Calculated properties

With PBE, we obtain for ordered In0.5Al1.5O3 (space group Cm, monoclinic) (-0.5% biaxial strain in the (001) plane) a conduction-band effective mass of 0.34 m_e.
Calculations on MgS2Sn (space group P4mm, tetragonal) with rev-vdW-DF2 yield a conduction-band effective mass of 0.35 m_e.
Calculations on ScCu3In2O6 (space group C2/m) with PBE yield a conduction-band effective mass of 0.54 m_e.
With PBEsol, we obtain for C6Si5Zr (space group P3m1, trigonal) a conduction-band effective mass of 0.77 m_e.
With PBE, we obtain for InGa3P4 (space group R3m) (-2.4% uniaxial strain along [1-100]) a conduction-band effective mass of 0.09 m_e.
Calculations on CdMnS2 (space group P-3m1, trigonal) with PBE (remark: not the ground state) yield a conduction-band effective mass of 0.84 m_e.
With PBEsol, we obtain for GeSi4C5 (space group P3m1) a conduction-band effective mass of 0.36 m_e.
With PBEsol, we obtain for ordered Sn0.5Si0.5O2 (space group P-42_1m, tetragonal) a conduction-band effective mass of 0.28 m_e.
Calculations on AsNa6O8Sb (space group P23, cubic) with PBEsol yield a conduction-band effective mass of 0.43 m_e.
Calculations on ordered Ga0.5Al1.5S3 (space group R3, rhombohedral) with SCAN yield a conduction-band effective mass of 0.72 m_e.
With vdW-DF, we obtain for InGa5P6 (space group P3m1) a conduction-band effective mass of 0.07 m_e.
With PBEsol, we obtain for aluminium tantalate (AlTaO4) (space group Cmc2_1, orthorhombic) (+4.5% shear strain between [001] and [010]) (remark: doubtful) a conduction-band effective mass of 2.15 m_e.
Calculations on K3Nb2O9Ta (space group P4mm, tetragonal) (+4.5% shear strain between [110] and [001]) with PBEsol (remark: doubtful: the cells may differ in a second way, such as a distortion that only some of them made, so their differences needn't come from the stated change) yield a conduction-band effective mass of 0.54 m_e.
With mBJ, we obtain for GaNO4 (space group I-4, tetragonal) a conduction-band effective mass of 0.70 m_e.
With PBEsol, we obtain for Ba2O6PbTi (space group Amm2, orthorhombic) (+1.2% biaxial strain in the (100) plane) a conduction-band effective mass of 0.78 m_e.
Calculations on Br4InNa (space group P3m1, trigonal) with r2SCAN+D4 (remark: doubtful: the gap is so narrow that the bands may be inverted) yield a conduction-band effective mass of 0.15 m_e.
Calculations on AlCa2NbS6 (space group R3, rhombohedral) with PBE (remark: doubtful) yield a conduction-band effective mass of 1.03 m_e.
Calculations on NbO5Ta (space group Pm, monoclinic) (-2% biaxial strain in the (001) plane) with PBEsol (remark: doubtful) yield a conduction-band effective mass of 0.72 m_e.
With GLLB-SC, we obtain for BiLiO6Ti2 (space group R3, rhombohedral) (+3% biaxial strain in the (0001) plane) a conduction-band effective mass of 0.97 m_e.
Calculations on Ta2O5 (space group Pmmn) (+3% uniaxial strain along [001]) with PBEsol yield a conduction-band effective mass of 0.54 m_e.
With PBE, we obtain for YLaTa2O8 (space group C2) (remark: doubtful) a conduction-band effective mass of 1.37 m_e.
Calculations on ZrGeO4 (space group Cmmm) with r2SCAN yield a conduction-band effective mass of 0.40 m_e.
Calculations on Li2O3Se (space group Cc, monoclinic) with LDA (remark: doubtful) yield a conduction-band effective mass of 1.08 m_e.
With PBEsol, we obtain for WMoO6 (space group P21) (-2% biaxial strain in the (001) plane) (remark: doubtful) a conduction-band effective mass of 0.34 m_e.